Computed values

GGA-PBEsol predicts that Mg-Ti co-doped wurtzite AlN with 16.7% Mg and 16.7% Ti on the cation sites ((0001) growth plane, +3% biaxial strain, one quasi-random Al₃₂Mg₈Ti₈N₄₈ simulation cell, free of domain walls) (remark: not checked against measurements) has a stiffness coefficient C11 of 280 GPa, a stiffness coefficient C12 of 116 GPa, a stiffness coefficient C13 of 119 GPa, a stiffness coefficient C33 of 127 GPa and a stiffness coefficient C44 of 110 GPa. GGA-PBEsol predicts that Ca-Hf co-doped wurtzite GaN with 8.33% Ca and 8.33% Hf on the cation sites ((0001) growth plane, -2% biaxial strain, one quasi-random Ga₄₀Ca₄Hf₄N₄₈ simulation cell, free of domain walls) (remark: not checked against measurements) has a stiffness coefficient C11 of 305 GPa, a stiffness coefficient C12 of 147 GPa, a stiffness coefficient C13 of 113 GPa, a stiffness coefficient C33 of 320 GPa and a stiffness coefficient C44 of 68 GPa. LDA predicts that polar orthorhombic (Pca21) Hf₀.₅Zr₀.₅O₂ with Sc on 6.25% of the cation sites and compensating vacancies on 1.56% of the O sites (Hf₁₅Zr₁₅Sc₂O₆₃ SQS (one configuration), (001) film, in-plane strain +2% biaxial, single domain, long axis labelled 1, polarization axis labelled 3 with its sense taken from the fluorite parent) (remark: not checked against measurements) has a stiffness coefficient C11 of 316 GPa, a stiffness coefficient C22 of 372 GPa, a stiffness coefficient C33 of 352 GPa, a stiffness coefficient C23 of 117 GPa, a stiffness coefficient C13 of 100 GPa and a stiffness coefficient C12 of 108 GPa. HSE gives wurtzite AlN with As on 4.17% of the anion sites (stress-free, Al48N46As2 cell, single domain) (remark: not checked against measurements) a stiffness coefficient C11 of 381 GPa, a stiffness coefficient C12 of 137 GPa, a stiffness coefficient C13 of 101 GPa, a stiffness coefficient C33 of 374 GPa and a stiffness coefficient C44 of 114 GPa. GGA-PBEsol gives wurtzite GaN with 16.7% Lu on the cation sublattice ((0001) growth plane, +2% biaxial strain, one quasi-random Ga₄₀Lu₈N₄₈ simulation cell, free of domain walls) (remark: not checked against measurements) a stiffness coefficient C11 of 263 GPa, a stiffness coefficient C12 of 108 GPa, a stiffness coefficient C13 of 101 GPa, a stiffness coefficient C33 of 245 GPa and a stiffness coefficient C44 of 82 GPa. LDA predicts that Be-Ge co-doped wurtzite AlN with 16.7% Be and 16.7% Ge on the cation sites (zero external stress, random alloy modelled by one Al₃₂Be₈Ge₈N₄₈ SQS, no domain walls) (remark: not checked against measurements) has a stiffness coefficient C11 of 387 GPa, a stiffness coefficient C12 of 132 GPa, a stiffness coefficient C13 of 104 GPa, a stiffness coefficient C33 of 380 GPa and a stiffness coefficient C44 of 113 GPa. GGA-PBEsol predicts that wurtzite AlN with Mg on 16.7% of the cation sites and Hf on 16.7% of the cation sites (stress-free, one quasi-random Al32Mg8Hf8N48 cell, single domain) (remark: not checked against measurements) has a stiffness coefficient C11 of 292 GPa, a stiffness coefficient C12 of 136 GPa, a stiffness coefficient C13 of 120 GPa, a stiffness coefficient C33 of 209 GPa and a stiffness coefficient C44 of 92 GPa. r²SCAN predicts that Zr-doped wurtzite Al₀.₇₅Sc₀.₂₅N with Zr on 6.25% of cation sites and charge-compensating vacancies on 2.08% of cation sites ((0001) growth plane, +2% biaxial strain, one quasi-random Al₃₂Sc₁₂Zr₃N₄₈ simulation cell, free of domain walls) (remark: not checked against measurements) has a stiffness coefficient C11 of 284 GPa, a stiffness coefficient C12 of 133 GPa, a stiffness coefficient C13 of 122 GPa, a stiffness coefficient C33 of 180 GPa and a stiffness coefficient C44 of 118 GPa. r2SCAN+rVV10 predicts that Pca2₁ HfO₂ with 6.25% La on cation sites and 3.12% F on anion sites (no applied stress, random alloy modelled by one Hf₃₀La₂O₆₂F₂ SQS, single-domain, axis convention: 1 the longest axis, 3 parallel to P on the fluorite-referenced branch) (remark: not checked against measurements) has a stiffness coefficient C11 of 362 GPa, a stiffness coefficient C22 of 393 GPa, a stiffness coefficient C33 of 385 GPa, a stiffness coefficient C23 of 137 GPa, a stiffness coefficient C13 of 113 GPa and a stiffness coefficient C12 of 148 GPa. GGA-PBEsol predicts that Ce-substituted Pca2₁ ZrO₂, 6.25% of cation sites (Zr₃₀Ce₂O₆₄ SQS (one configuration), (001) film, in-plane strain -3% biaxial, single domain, long axis labelled 1, polarization axis labelled 3 with its sense taken from the fluorite parent) (remark: not checked against measurements) has a stiffness coefficient C11 of 438 GPa, a stiffness coefficient C22 of 372 GPa, a stiffness coefficient C33 of 405 GPa, a stiffness coefficient C23 of 158 GPa, a stiffness coefficient C13 of 150 GPa and a stiffness coefficient C12 of 211 GPa. r2SCAN+rVV10 predicts that wurtzite AlN with Si on 4.17% of the cation sites and C on 4.17% of the anion sites (zero external stress, random alloy modelled by one Al₄₆Si₂C₂N₄₆ SQS, no domain walls) (remark: not checked against measurements) has a stiffness coefficient C11 of 410 GPa, a stiffness coefficient C12 of 139 GPa, a stiffness coefficient C13 of 106 GPa, a stiffness coefficient C33 of 384 GPa and a stiffness coefficient C44 of 123 GPa. r2SCAN+rVV10 predicts that polar orthorhombic (Pca21) HfO2 with Ca on 3.12% of the cation sites and compensating vacancies on 1.56% of the O sites ((001) film at +2% biaxial strain, one quasi-random Hf31CaO63 cell, single domain, axis 1 the long one and 3 along the polarization as counted from fluorite) (remark: not checked against measurements) has a stiffness coefficient C11 of 271 GPa, a stiffness coefficient C22 of 372 GPa, a stiffness coefficient C33 of 360 GPa, a stiffness coefficient C23 of 109 GPa, a stiffness coefficient C13 of 76 GPa and a stiffness coefficient C12 of 83 GPa. r2SCAN+rVV10 predicts that polar orthorhombic (Pca21) HfO2 with Ba on 3.12% of the cation sites and compensating vacancies on 1.56% of the O sites ((111) film at -1% biaxial strain, one quasi-random Hf31BaO63 cell, single domain, axis 1 the long one and 3 along the polarization as counted from fluorite) (remark: not checked against measurements) has a stiffness coefficient C11 of 415 GPa, a stiffness coefficient C22 of 385 GPa, a stiffness coefficient C33 of 381 GPa, a stiffness coefficient C23 of 127 GPa, a stiffness coefficient C13 of 125 GPa and a stiffness coefficient C12 of 159 GPa. GGA-PBEsol predicts that polar orthorhombic (Pca21) Hf₀.₅Zr₀.₅O₂ with Ga on 6.25% of the cation sites and compensating vacancies on 1.56% of the O sites (Hf₁₅Zr₁₅Ga₂O₆₃ SQS (one configuration), (001) film, in-plane strain -2% biaxial, single domain, long axis labelled 1, polarization axis labelled 3 with its sense taken from the fluorite parent) (remark: not checked against measurements) has a stiffness coefficient C11 of 396 GPa, a stiffness coefficient C22 of 393 GPa, a stiffness coefficient C33 of 412 GPa, a stiffness coefficient C23 of 151 GPa, a stiffness coefficient C13 of 125 GPa and a stiffness coefficient C12 of 188 GPa. LDA gives wurtzite AlN:Y with 25% cation substitution and Y columns running along the c axis (σ = 0, Al₃₆Y₁₂N₄₈ supercell, monodomain) (remark: not checked against measurements) a stiffness coefficient C11 of 274 GPa, a stiffness coefficient C12 of 140 GPa, a stiffness coefficient C13 of 111 GPa, a stiffness coefficient C33 of 272 GPa and a stiffness coefficient C44 of 86 GPa. LDA gives polar orthorhombic (Pca21) HfO₂ with La on 6.25% of the cation sites and compensating vacancies on 1.56% of the O sites (Hf₃₀La₂O₆₃ SQS (one configuration), (111) film, in-plane strain -3% biaxial, single domain, long axis labelled 1, polarization axis labelled 3 with its sense taken from the fluorite parent) (remark: not checked against measurements) a stiffness coefficient C11 of 429 GPa, a stiffness coefficient C22 of 392 GPa, a stiffness coefficient C33 of 392 GPa, a stiffness coefficient C23 of 142 GPa, a stiffness coefficient C13 of 159 GPa and a stiffness coefficient C12 of 185 GPa. GGA-PBEsol predicts that wurtzite ZnO with 25% Cd on the cation sublattice ((0001) growth plane, +3% biaxial strain, one quasi-random Zn₃₆Cd₁₂O₄₈ simulation cell, free of domain walls) (remark: not checked against measurements; the gap is narrow, which makes responses unsure) has a stiffness coefficient C11 of 173 GPa, a stiffness coefficient C12 of 103 GPa, a stiffness coefficient C13 of 95 GPa, a stiffness coefficient C33 of 130 GPa and a stiffness coefficient C44 of 35 GPa. r2SCAN+rVV10 gives polar orthorhombic (Pca21) Hf0.5Zr0.5O2 with Sb on 18.8% of the cation sites and compensating vacancies on 4.69% of the O sites (stress-free, one quasi-random Hf13Zr13Sb6O61 cell, single domain, axis 1 the long one and 3 along the polarization as counted from fluorite) (remark: not checked against measurements) a stiffness coefficient C11 of 283 GPa, a stiffness coefficient C22 of 301 GPa, a stiffness coefficient C33 of 310 GPa, a stiffness coefficient C23 of 111 GPa, a stiffness coefficient C13 of 85 GPa and a stiffness coefficient C12 of 110 GPa. LDA predicts that polar orthorhombic (Pca21) Hf₀.₅Zr₀.₅O₂ with Ca on 3.12% of the cation sites and compensating vacancies on 1.56% of the O sites (no applied stress, random alloy modelled by one Zr₁₆Hf₁₅CaO₆₃ SQS, single-domain, axis convention: 1 the longest axis, 3 parallel to P on the fluorite-referenced branch) (remark: not checked against measurements) has a stiffness coefficient C11 of 397 GPa, a stiffness coefficient C22 of 391 GPa, a stiffness coefficient C33 of 384 GPa, a stiffness coefficient C23 of 135 GPa, a stiffness coefficient C13 of 135 GPa and a stiffness coefficient C12 of 166 GPa. HSE predicts that wurtzite AlN with 29.2% Sc on the cation sublattice (zero external stress, random alloy modelled by one Al₃₄Sc₁₄N₄₈ SQS, no domain walls) has a stiffness coefficient C11 of 325 GPa, a stiffness coefficient C12 of 148 GPa, a stiffness coefficient C13 of 132 GPa, a stiffness coefficient C33 of 232 GPa and a stiffness coefficient C44 of 106 GPa. r2SCAN+rVV10 predicts that wurtzite Al₀.₆₇Sc₀.₃₃N with Zn on 8.33% of the cation sites and O on 8.33% of the anion sites (zero external stress, random alloy modelled by one Al₂₈Sc₁₆Zn₄N₄₄O₄ SQS, no domain walls) (remark: not checked against measurements) has a stiffness coefficient C11 of 299 GPa, a stiffness coefficient C12 of 156 GPa, a stiffness coefficient C13 of 129 GPa, a stiffness coefficient C33 of 185 GPa and a stiffness coefficient C44 of 100 GPa. HSE predicts that Zn-Zr co-doped wurtzite Al₀.₇₅Sc₀.₂₅N with 4.17% Zn and 4.17% Zr on the cation sites (zero external stress, random alloy modelled by one Al₃₂Sc₁₂Zr₂Zn₂N₄₈ SQS, no domain walls) (remark: not checked against measurements) has a stiffness coefficient C11 of 316 GPa, a stiffness coefficient C12 of 146 GPa, a stiffness coefficient C13 of 131 GPa, a stiffness coefficient C33 of 228 GPa and a stiffness coefficient C44 of 100 GPa. GGA-PBEsol predicts that polar orthorhombic (Pca21) Hf0.5Zr0.5O2 with Sr on 6.25% of the cation sites and compensating vacancies on 3.12% of the O sites ((001) film at 0% biaxial strain, one quasi-random Hf15Zr15Sr2O62 cell, single domain, axis 1 the long one and 3 along the polarization as counted from fluorite) (remark: not checked against measurements) has a stiffness coefficient C11 of 340 GPa, a stiffness coefficient C22 of 337 GPa, a stiffness coefficient C33 of 342 GPa, a stiffness coefficient C23 of 115 GPa, a stiffness coefficient C13 of 111 GPa and a stiffness coefficient C12 of 135 GPa. r2SCAN+rVV10 gives wurtzite GaN with 33.3% In on the cation sublattice ((0001) growth plane, +1% biaxial strain, one quasi-random Ga₃₂In₁₆N₄₈ simulation cell, free of domain walls) (remark: not checked against measurements) a stiffness coefficient C11 of 290 GPa, a stiffness coefficient C12 of 115 GPa, a stiffness coefficient C13 of 96 GPa, a stiffness coefficient C33 of 309 GPa and a stiffness coefficient C44 of 78 GPa. HSE predicts that wurtzite AlN with 33.3% Sc on the cation sublattice (zero external stress, random alloy modelled by one Al₃₂Sc₁₆N₄₈ SQS, no domain walls) has a stiffness coefficient C11 of 316 GPa, a stiffness coefficient C12 of 150 GPa, a stiffness coefficient C13 of 134 GPa, a stiffness coefficient C33 of 208 GPa and a stiffness coefficient C44 of 105 GPa. r²SCAN predicts that wurtzite GaN with 8.33% Sc on the cation sublattice ((0001) growth plane, +3% biaxial strain, one quasi-random Ga₄₄Sc₄N₄₈ simulation cell, free of domain walls) (remark: not checked against measurements) has a stiffness coefficient C11 of 290 GPa, a stiffness coefficient C12 of 94 GPa, a stiffness coefficient C13 of 92 GPa, a stiffness coefficient C33 of 291 GPa and a stiffness coefficient C44 of 97 GPa. r2SCAN+rVV10 predicts that polar orthorhombic (Pca21) Hf0.5Zr0.5O2 with Ba on 6.25% of the cation sites and compensating vacancies on 3.12% of the O sites (stress-free, one quasi-random Hf15Zr15Ba2O62 cell, single domain, axis 1 the long one and 3 along the polarization as counted from fluorite) (remark: not checked against measurements) has a stiffness coefficient C11 of 351 GPa, a stiffness coefficient C22 of 325 GPa, a stiffness coefficient C33 of 337 GPa, a stiffness coefficient C23 of 106 GPa, a stiffness coefficient C13 of 103 GPa and a stiffness coefficient C12 of 128 GPa. r²SCAN gives polar orthorhombic (Pca21) HfO2 with Sr on 3.12% of the cation sites and compensating vacancies on 1.56% of the O sites ((111) film at +3% biaxial strain, one quasi-random Hf31SrO63 cell, single domain, axis 1 the long one and 3 along the polarization as counted from fluorite) (remark: not checked against measurements) a stiffness coefficient C11 of 58 GPa, a stiffness coefficient C22 of 325 GPa, a stiffness coefficient C33 of 312 GPa, a stiffness coefficient C23 of 66 GPa, a stiffness coefficient C13 of -38 GPa and a stiffness coefficient C12 of 5 GPa. LDA predicts that Si-doped wurtzite Al₀.₇₅Sc₀.₂₅N with Si on 6.25% of cation sites and charge-compensating vacancies on 2.08% of cation sites ((0001) growth plane, +1% biaxial strain, one quasi-random Al₃₂Sc₁₂Si₃N₄₈ simulation cell, free of domain walls) (remark: not checked against measurements) has a stiffness coefficient C11 of 309 GPa, a stiffness coefficient C12 of 141 GPa, a stiffness coefficient C13 of 123 GPa, a stiffness coefficient C33 of 197 GPa and a stiffness coefficient C44 of 104 GPa. GGA-PBEsol gives polar orthorhombic (Pca21) Hf0.5Zr0.5O2 with N on 1.56% of the anion sites and F on 1.56% of the anion sites (no applied stress, random alloy modelled by one Hf₁₆Zr₁₆O₆₂NF SQS, single-domain, axis convention: 1 the longest axis, 3 parallel to P on the fluorite-referenced branch) (remark: not checked against measurements) a stiffness coefficient C11 of 381 GPa, a stiffness coefficient C22 of 387 GPa, a stiffness coefficient C33 of 382 GPa, a stiffness coefficient C23 of 130 GPa, a stiffness coefficient C13 of 116 GPa and a stiffness coefficient C12 of 150 GPa. LDA gives Zn-Zr co-doped wurtzite AlN with 8.33% Zn and 8.33% Zr on the cation sites ((0001) growth plane, -3% biaxial strain, one quasi-random Al₄₀Zn₄Zr₄N₄₈ simulation cell, free of domain walls) (remark: not checked against measurements) a stiffness coefficient C11 of 391 GPa, a stiffness coefficient C12 of 184 GPa, a stiffness coefficient C13 of 131 GPa, a stiffness coefficient C33 of 391 GPa and a stiffness coefficient C44 of 81 GPa. LDA predicts that polar orthorhombic (Pca21) HfO2 with Zr on 75% of the cation sites, with the dopants filling adjacent cation planes in turn, normal to the polar phase's b axis (stress-free, Zr24Hf8O64 cell, single domain, axis 1 the long one and 3 along the polarization as counted from fluorite) (remark: not checked against measurements) has a stiffness coefficient C11 of 412 GPa, a stiffness coefficient C22 of 401 GPa, a stiffness coefficient C33 of 380 GPa, a stiffness coefficient C23 of 135 GPa, a stiffness coefficient C13 of 131 GPa and a stiffness coefficient C12 of 169 GPa.